[r2SCAN] YTiCo2 (P4/mmm): distance between the nearest titanium and cobalt atoms = 2.58 Å, distance between the nearest yttrium and cobalt atoms = 2.95 Å
[r²SCAN+U] AgCuPd2F8 (C2/m): volume per atom = 13.6 Å3/atom